Calculated properties

Ir(acac)(CO)2 adsorbed on Ir(111) precovered with 3.7 NH per nm², 1.61 nm² cell, acac: acetylacetonate by rev-vdW-DF2 (remark: the layer rearranges into a higher form than its reference, and a lower one may exist; the search may have missed a lower arrangement of the layer) -> shortest bond from adsorbate Ir to surface Ir 2.60 Å, shortest bond from adsorbate C to surface Ir 1.95 Å, longest C-C bond length within the adsorbate 1.50 Å, Ir-O bond length within the adsorbate 2.06 Å, longest C-O bond length within the adsorbate 1.29 Å, longest Ir-C bond length within the adsorbate 2.05 Å